Computed values

crystal	space group	theory	result
C12H8O4Pb	C2/c, no. 15	r²SCAN+rVV10	theoretical energy gap 2.11 eV
Sn2In2Se5	C2/m, no. 12	r²SCAN+rVV10	elastic stiffness constant C46 -1.3 GPa